First-principles data

formula, space group, method, magnetic moment [μ_B/atom]
ScGa2CrO6, R3, mBJ, 0.30